| crystal | symmetry | case | method | remark | substitution energy [eV] |
|---|---|---|---|---|---|
| SrRh2As2 | P21/c | Y substituting for Sr, 1 in 8 | HSE06 | doubtful: it includes the strain energy of another functional's geometry | 0.1 |
| cubic Sc$_{2}$Ni | Fd$\bar{3}$m | Co$_\text{Ni}$, 1-in-8 replacement | LDA | doubtful: it includes the strain energy of another functional's geometry | 0.2 |
| tetragonal PtAu$_{2}$Zn | P4/mmm | Ni$_\text{Au}$, 1-in-16 replacement | r²SCAN | - | 0.1 |
| orthorhombic VPt$_{2}$Pd$_{6}$ | Fmmm | Co$_\text{Pt}$, 1-in-6 replacement | r²SCAN | doubtful | 0.1 |